formula & symmetry & system & functional & remark & result & lab value \\
\hline
FeV3S4Cl4 & Cc & - & a test of r2SCAN+rVV10's magnetic order (no splitting calculated) & not an altermagnet, but too close in energy to one to be ranked & mean altermagnetic spin-splitting energy calculated with the HSE06 hybrid functional 0.000 eV & - \\
LaTaReO6 & P-4n2 & - & r²SCAN & - & E_form -2.75 eV per atom & - \\
Sc3ZrO & Cm & (100) slab & r²SCAN & - & surface energy 1.46 J/m² & - \\
Ba3SiS & Cmcm & - & r2SCAN+rVV10 & - & ρ 4.15 g/cm3; cohesive energy per atom 4.06 eV per atom; DOS(EF) 0.07 per eV per atom & - \\
V2MoS6 & P6_3/mmc & non-spin-polarized & r2SCAN+rVV10 & - & E_form -1.00 eV per atom & - \\
ZrSnSiO6 & Cm & - & r2SCAN+rVV10 & - & ρ 5.36 g/cm3; decomposition energy (negative if stable) 143 meV per atom; cohesive energy per atom 6.31 eV per atom & - \\
Cu3(PO4)2 & P-1 & - & r2SCAN+rVV10 & - & E_form -1.71 eV per atom & formation enthalpy = -2231.4 kJ/mol (298 K) \\
NaWSi2 & C2/m & - & r²SCAN & - & ρ 5.86 g/cm3; decomposition energy (negative if stable) 66 meV per atom; cohesive energy per atom 4.76 eV per atom; DOS(EF) 0.23 per eV per atom & - \\
Ba3MgTe4 & P2_1/m & - & r²SCAN & - & E_form -1.84 eV per atom & - \\
Pt2MnGa & I4/mmm & (102) surface & r²SCAN & - & electron work function 4.45 eV & - \\
Li2FeP4O12 & Pnna & - & HSE & the magnetic order is undecided & largest site-resolved magnetic moment 3.47 μ_B; magnetisation μ0M 0.00 T; energy advantage of parallel spin alignment over the best alternative arrangement 0.0 meV per magnetic atom & - \\
MoSeS & P-3m1 & - & r2SCAN+rVV10 & - & net magnetic moment μ 0.00 μB per atom & - \\
ZnAlSbSe & Pca2_1 & - & r2SCAN+rVV10 & - & shear modulus 30 GPa; Young modulus 77 GPa & - \\
Zn2MoO5 & Pnma & - & PET-MAD, harmonic, on a structure that the potential relaxed and DFT didn't & - & MLIP-predicted lowest ω_opt(Γ) (< 0 if imaginary) -78 cm⁻¹; highest Γ-point phonon frequency without LO-TO splitting (machine-learning potential) 914 cm⁻¹; lowest cell-doubling zone-boundary phonon frequency (MLIP, imaginary modes shown as negative) -76 cm⁻¹; most negative phonon frequency (MLIP, 0 if no imaginary modes) -78 cm⁻¹; upper limit of the phonon spectrum predicted by an ML potential 936 cm⁻¹ & - \\
Ni5O5·H2O & P-1 & - & r2SCAN+U+rVV10 & - & bulk elastic modulus 118 GPa & - \\
TbMoFe11 & Imm2 & - & r²SCAN & - & ρ 8.30 g/cm3; decomposition energy (negative if stable) 53 meV per atom; DOS(EF) 0.66 per eV per atom & - \\